We ran CCSD(T) with measured sublimation enthalpies on the reaction MoO2Br2(g) + 3 SiH4(g) → Mo(s) + SiBr2(g) + 2 SiH3OH(g) + 2 H2(g) and found that its heat of reaction at 298 K (ΔH) is -1.95 eV.

When the reaction Ru(C6H6)(chd)(g) + 24 O3(g) → Ru(s) + 12 CO2(g) + 7 H2(g) + 24 O2(g) (chd: 1,3-cyclohexadiene) is calculated with CCSD(T) with measured sublimation enthalpies, the heat of reaction at 298 K (ΔH) is -87.32 eV.